First-principles data

At the r2SCAN meta-GGA level, P_As⁰ (site 1 of 2) in Y8As4PSe3 (R-3m) (32 atoms/cell) shows an average outward breathing displacement of the defect's nearest neighbours of -0.039 Å and a maximum host-atom displacement of 0.039 Å. At the r²SCAN+D3(BJ) level, In_Te⁰ (site 1 of 2) in ordered InTe0.25Se0.5S0.25 (Pm) (32 atoms/cell) shows an average outward breathing displacement of the defect's nearest neighbours of 0.153 Å and a maximum host-atom displacement of 1.595 Å. At the r2SCAN meta-GGA level, a neutral W vacancy (next to 4 Mo and 4 W) in W3Mo4 (I4/mmm) (35-atom cell) shows an average outward breathing displacement of the defect's nearest neighbours of -0.021 Å and a maximum host-atom displacement of 0.025 Å. According to r2SCAN meta-GGA, V_Ga⁰ (site 2 of 3) in Sr2Rh3PtGa4 (P-4m2) (30 atoms/cell) has an average outward breathing displacement of the defect's nearest neighbours of -0.013 Å and a maximum host-atom displacement of 0.061 Å. At the r2SCAN meta-GGA level, a neutral V vacancy (next to 8 V) in V8Rh (I4/mmm) (27-atom cell) shows an average outward breathing displacement of the defect's nearest neighbours of -0.089 Å and a maximum host-atom displacement of 0.092 Å. According to r2SCAN meta-GGA, V_Ca⁰ in Ca2CrTaO6 (C2/m) (40 atoms/cell) (remark: not the ground state) has an average outward breathing displacement of the defect's nearest neighbours of 0.163 Å and a maximum host-atom displacement of 0.171 Å. At the r2SCAN meta-GGA level, a neutral N vacancy (next to 3 Al and 1 Ga) in GaAl6BN8 (F-43m) (32-atom cell) shows an average outward breathing displacement of the defect's nearest neighbours of -0.067 Å and a maximum host-atom displacement of 0.163 Å. According to r2SCAN meta-GGA, V_Ga⁰ (next to 6 Ga, 4 Pt and 4 Ru) in Ru2PtGa3 (P4/mmm) (24 atoms/cell) has an average outward breathing displacement of the defect's nearest neighbours of -0.015 Å and a maximum host-atom displacement of 0.070 Å. According to r²SCAN+D3(BJ), v_Cl⁰ (next to 2 Mg and 1 V) in MgV2Cl6 (C2/m) (27 atoms/cell) (remark: not the ground state) has an average outward breathing displacement of the defect's nearest neighbours of -0.025 Å and a maximum host-atom displacement of 0.142 Å. According to DFT (PBEsol), Fe_Ge⁰ (6-fold site) in CuFe2Ge2 (Pmma) (30 atoms/cell) (remark: doubtful) has an average outward breathing displacement of the defect's nearest neighbours of 0.021 Å and a maximum host-atom displacement of 0.124 Å. According to r2SCAN meta-GGA, Ge_Pd⁰ in PdGeTe (P213) (24 atoms/cell) has an average outward breathing displacement of the defect's nearest neighbours of 0.093 Å and a maximum host-atom displacement of 0.164 Å. According to r2SCAN meta-GGA, Ta_Co⁰ (site 3 of 3) in TaMoCo4 (C2/m) (36 atoms/cell) (remark: doubtful: the result may have an error that comes from the set-up or the analysis) has an average outward breathing displacement of the defect's nearest neighbours of 0.081 Å.